With r²SCAN+rVV10, we obtain for one Bi atom on free-standing graphene with a divacancy whose 4 rim atoms each carry one H (where it lands) (remark: this method missed its lab check) a perpendicular distance from the mid-plane of the sheet of 2.61 Å.

Calculations on wurtzite AlN containing 33.3 at.% lanthanum relative to total cations ((0001) growth plane, 0% biaxial strain, one quasi-random Al32La16N48 simulation cell, free of domain walls) with r²SCAN (remark: not checked against measurements) yield a piezoelectric tensor component e33 of 1.08 C/m², a piezoelectric tensor component e31 of -0.79 C/m², a piezoelectric tensor component e15 of -0.77 C/m² and an effective piezoelectric stress coefficient e31,f of a clamped film of -1.25 C/m².